First-principles data

## amorphous InGaZnO4 (cooled at 3 K/ps), In atom (bonded to 6 O; 2.44 Å from the defect) at an O vacancy holding two H (charge +2; as one H on metal and a hydroxyl; the missing O was bonded to 2 In and 1 Zn; nearest metals In at 2.1 Å, Zn at 2.1 Å, In at 2.2 Å, Ga at 2.9 Å and Zn at 3.4 Å)
r2SCAN results
remark: such values missed their lab check, which had only other elements; a learned potential made the glass
¹¹⁵In quadrupolar coupling constant C_Q: 184 MHz
asymmetry parameter of the nuclear quadrupole interaction: 0.43

## gas-phase dissociative electron attachment e⁻ + Ru(acac)2(CO) → Ru(acac)(CO) + acac⁻, acac: acetylacetonato
PBE0-D3(BJ)//ωB97X-D3(BJ) results
remark: not checked against measurements
thermochemical threshold at 0 K: 1.04 eV

## gaseous HfO, name: hafnium monoxide
r²SCAN-D4//ωB97X-D3(BJ) results
remark: not checked against measurements
IE_v: 7.63 eV

## alpha-quartz SiO2 (P3_221), F–N complex (F_i–N_O), charge +1, spin 1/2, about C1 symmetry, nucleus: N with 1 F at 1.33 Å and 2 Si at 1.84 to 1.85 Å, part of the defect and with the most spin
HSE06 results
isotropic part of the nitrogen-14 hyperfine tensor: 36.8 MHz
¹⁴N anisotropic hyperfine constant b (A∥ = a + 2b): 42.6 MHz
Voronoi spin population of the atom: 0.778 electrons
net s-electron spin within the atom's projector augmented-wave sphere: 0.023 electrons
N_p↑ − N_p↓ in the atom's PAW sphere: 0.534 electrons

## O interstitial at the coincidence-lattice interface between tetragonal WSi2(110) and Si-terminated 3C-SiC(111), solute coverage 1 atom per 0.71 nm², 4:9 coincidence cell, 0.2° rotation, SiC strained -1.7% and -2.5%
r2SCAN results
remark: this method missed its lab check; an idealized interface, with no sites tried inside the SiC; includes a transfer of charge that parted faces wouldn't have
Δ(2γ_int) per solute atom in the Rice-Wang model, solute on the SiC fracture surface (negative = embrittling): -0.77 eV
solute-induced change in the work of separation per unit area, with the solute left on the SiC fracture surface: -0.17 J m-2

## m-ZrO2, La substituting for Zr (La_Zr), charge 0, spin 1/2, about C1 symmetry, nucleus: Zr with 7 O at 2.06 to 2.26 Å, 6.83 Å from the atom with the most spin
PBEsol on HSE06 geometries results
remark: a lower, rearranged state exists; the isotropic part lacks core polarization
⁹¹Zr dipolar hyperfine term T (A∥ = a_iso + 2T): -0.54 MHz

## third intermediate in the aqueous cleavage of the Si-N bond of Si(NH2)3-NHSi(OH)3 (a cluster model of silicon nitride) by water (helped by H3PO4), 3 further explicit waters, etchant at 1 mol/L, associative path; at this point: adduct
ωB97M-V/SMD//B3LYP-D4 results
Wiberg index of the scissile Si–N bond to the leaving group: 0.83
charge of the central Si in Knizia's intrinsic atomic orbital scheme: 1.78 e
partial charge on the leaving nitrogen from intrinsic atomic orbital analysis: -1.20 e
bond order (Wiberg) of the new Si–O linkage: 0.72

## dissociation of adsorbed C2H5 to adsorbed CH3 and CH2 on Sc/Si-terminated ScSi(010) (c < a < b setting)
harmonic transition-state theory on optB88-vdW//rev-vdW-DF2 results
remark: the same calculation in rev-vdW-DF2 missed its lab check on barriers
log10 k_f(200 °C) in s⁻¹: -6.8
log10 k_f(300 °C) in s⁻¹: -3.2
log10 k_f(400 °C) in s⁻¹: -0.6

## single K atom on a freestanding h-BN monolayer with a tetravacancy made by removing one boron atom and its three nearest neighbours
RPBE on r²SCAN+rVV10 geometries results
remark: not checked against measurements
activation energy for penetration of the sheet from the site where it lands: 3.01 eV

## Zn0.67Mg0.33O (wurtzite), Be content 16.7% of cation sites, fully relaxed Zn24Mg16Be8O48 supercell, one special quasi-random structure
HSE06 results
remark: not checked against measurements
a-axis length: 3.162 Å
unit-cell edge c: 5.025 Å

## H_i defect in amorphous In-Zn oxide, cation ratio In:Zn = 5:1, q = +1, H attached to an O that binds Zn at 2.04 Å, In at 2.23 Å and In at 2.36 Å, with the second-nearest O 1.75 Å from H
r2SCAN results
remark: a learned potential made the glass; this method's wavenumbers just missed their lab check
harmonic ν(O-H): 3177 cm⁻¹
length of the O–H bond: 0.992 Å
q_Bader(H): 0.60 e

## bare Mo(110), surface Mo atom (bonded to 10 Mo, and to Cl of the adsorbate; level with the adsorbate-free surface's top heavy atom; one of 3 alike) beside the adsorbed product of the step SiH2Cl2 → SiH2Cl* + Cl*, coverage 0.89 per nm²
RPBE ΔSCF on r²SCAN+rVV10 geometries results
remark: its lab check passed, but had no case like this; the product may have lower forms
Mo 3d5/2 core-level binding energy relative to E_F (calibrated against one experimental peak): 227.74 eV
ΔE_B(Mo 3d5/2) relative to the substrate line: -0.16 eV

## gaseous In(allyl), name: (allyl)indium
ωB97M-V without VV10//ωB97X-D3(BJ) results
remark: not checked against measurements; a structure keeps a stray imaginary mode
static isotropic electronic polarizability α_iso: 13.0 Å3

## gaseous Nb(NMe2), name: (dimethylamido)niobium
binary-encounter-Bethe (BEB) theory on Hartree-Fock orbitals with an ωB97M-V threshold results
remark: not checked against measurements; Hartree-Fock's electronic state may differ from DFT's
Maxwell-averaged electron ionisation rate coefficient ⟨σv⟩ at T_e = 2 eV: 2.1e-15 m³/s
Maxwell-averaged electron ionisation rate coefficient ⟨σv⟩ at T_e = 3 eV: 9.1e-15 m³/s
Maxwell-averaged electron ionisation rate coefficient ⟨σv⟩ at T_e = 5 eV: 3.6e-14 m³/s
Maxwell-averaged electron ionisation rate coefficient ⟨σv⟩ at T_e = 10 eV: 1.3e-13 m³/s

## Co (P63/mmc), cleavage through a sheet of interstitial H in the (0001) plane, 9.56 H per nm² or 1 per 2 primitive cells of the plane, neutral cell, cut between atomic planes 1.98 Å apart
r²SCAN on rescaled PBEsol geometries results
remark: not checked against measurements
change in unrelaxed cleavage energy per H atom with respect to the pristine crystal: -0.63 eV
ideal cleavage strength (rigid separation, estimated at the opening where the PBEsol stress peaks): 29.7 GPa
relative change in maximum cleavage stress compared with the pristine crystal, estimated at the PBEsol peak-stress separation: -14.5 %

## amorphous 3:1:2 indium-gallium-zinc oxide, Ga atom (bonded to 5 O; to 4 O without the defect; 3.86 Å from the defect) at interstitial H (charge -1; as a hydroxyl; nearest metals Ga at 2.4 Å, In at 2.6 Å, Zn at 2.7 Å, In at 2.7 Å and In at 2.9 Å)
r2SCAN results
remark: not checked against measurements; a learned potential made the glass; metals trap two of the electrons, and in HSE06 such forms are almost never as stable as charge +1; includes a lasting rearrangement of the glass; without the cell's charged background, about 0.2 eV higher per unit of positive charge; with the core hole its sign may differ
ΔE_B(Ga 1s, initial state) with respect to the pristine-film Ga average: -0.28 eV
initial-state Ga 1s core-level binding energy shift relative to the same atom in the defect-free structure: -0.06 eV

## monocation [Ru(C3H4N2)(OH)(H2O)4]⁺ in water solution, octahedral, singlet, ligand bound by 1 ring N, protonated at ring N; ligand, in any protonation state: imidazole
ωB97M-V/SMD//B3LYP-D4 with 12 explicit outer waters results
net IAO charge on the outer-sphere waters: 0.15 e

## adsorbed CCN on Al-terminated Al3Ti(110)
rev-vdW-DF2 results
shortest C-Al distance (adsorbate C, surface Al): 2.01 Å
shortest C-Ti distance (adsorbate C, surface Ti): 2.32 Å
shortest N-Al distance (adsorbate N, surface Al): 1.97 Å
shortest N-Ti distance (adsorbate N, surface Ti): 2.49 Å
length of the C–C bond in the adsorbed state: 1.29 Å
intramolecular C–N bond length of the adsorbed species: 1.27 Å

## the 180° domain wall on (11-20) in wurtzite CdS, the armchair inversion boundary, at +3% biaxial strain across the polar axis
HSE06 on r²SCAN+rVV10 geometries results
remark: not checked against measurements
domain wall energy per unit area: 85.7 mJ/m²
domain-wall migration barrier per unit area: 71.8 mJ/m²

## C (Fd-3m), As on C's site, charge +1, no free-carrier scattering, 1e20 defects/cm³
PBEsol (partly with r²SCAN force constants) + T-matrix and Boltzmann transport results
remark: the same calculation in r2SCAN missed its lab check on dopants that give free carriers; from a small supercell, whose images affect the defect strongly
mean inverse phonon lifetime at 4 THz from the defect mass difference alone: 1.8 ns⁻¹
mean inverse phonon lifetime at 6 THz from the defect mass difference alone: 16 ns⁻¹
mean inverse phonon lifetime at 8 THz from the defect mass difference alone: 180 ns⁻¹
mean inverse phonon lifetime at 12 THz from the defect mass difference alone: 190 ns⁻¹
mean inverse phonon lifetime at 16 THz from the defect mass difference alone: 70 ns⁻¹
mean inverse phonon lifetime at 24 THz from the defect mass difference alone: 78 ns⁻¹

## HfN (Fm-3m), vacancy-assisted Si migration, occupying the N lattice site, associated with a missing N atom
RPBE on r²SCAN geometries results
remark: not checked against measurements
solute–vacancy binding energy (positive = attractive): 0.20 eV

## free-standing (011) slab of polar orthorhombic (Pca21) Hf0.5Zr0.5O2 with 12 cation layers, [001] polar axis, Hf and Zr on alternating atomic planes, adsorption of 3 H2O per face plus transfer of 1 H⁺ from the positive to the negative face in each 37 Å² cell
r²SCAN+rVV10 results
remark: the same calculation in HSE06 missed its lab check; some molecules are loosely bound and turn easily; sensitive to the arrangement of H; the k-mesh can miss a band edge
ionisation energy from the bulk band edge (polarisation's positive face): 6.58 eV
depth of the bulk valence band maximum below the vacuum level of the negative polar face: 6.55 eV

## Al2SiO5 on GaN(0001), model's 7 N atoms bonded to three Ga and one Al in the GaN in a stack
PBEsol on HSE06 geometries results
remark: atoms' shifts narrowly missed their lab check; one small model of the interface
average initial-state N 1s core-level shift relative to the mean binding energy inside the GaN: -0.47 eV
minimum N 1s binding-energy shift in the initial-state approximation, referenced to the mean line inside the GaN: -0.76 eV
N 1s core-level BE shift (initial state, highest value, relative to the mean inside the GaN): -0.10 eV

## amorphous Al2O3 with 7.2 OH per nm², surface O atom (bonded to H and 2 Al; donating an H bond to I; 2.4 Å below the adsorbate-free surface's top heavy atom) beside reacted HI (split into I (with no bond to the surface) and H (on O)), coverage 0.90 per nm²
r²SCAN ΔSCF on r²SCAN+rVV10 geometries results
remark: its lab check passed, but had no case like this; one small patch, and a learned potential made the glass; the surface is metastable, as it has a lower form; other products may be lower
BE(O 1s) relative to E_vac of the surface prior to adsorption (single-line experimental calibration): 537.98 eV
ΔE_B(O 1s) relative to the substrate line: 1.95 eV
O 1s XPS shift due to initial-state effects, measured from the substrate's own peak: 1.54 eV
final-state term of ΔE_B(O 1s) relative to the substrate peak: 0.41 eV